GaN(10-10), with one OH on each top Ga and one H on each top N, band of the antisymmetric Ga-N stretch of NH bonded to three Ga (mixed with the skeletal bend at NH bonded to three Ga; skeletal bend at Ga bonded to three N and O; 11 modes per cell), 1.0 nm² cell by r²SCAN+rVV10 (remark: less sure, as it couples to atoms that were held) -> ω_harm (lowest mode of the band) 567 cm-1, position of the band's highest-lying mode in the harmonic approximation 624 cm-1
hydroxylated β-Ga₂O₃(010) slab carrying 5.8 bridging and 5.8 terminal OH groups per square nanometer, band of the torsion of OH bonded to Ga (mixed with the skeletal bend at Ga bonded to four O; the lower in wavenumber of 2 such; 3 modes per cell), cell covering 1.4 square nanometres by r²SCAN+rVV10 (remark: such values missed their lab check in r2SCAN+rVV10; noisy force constants; less sure, as it couples to atoms that were held) -> ω_harm (lowest mode of the band) 411 cm-1, position of the band's highest-lying mode in the harmonic approximation 441 cm-1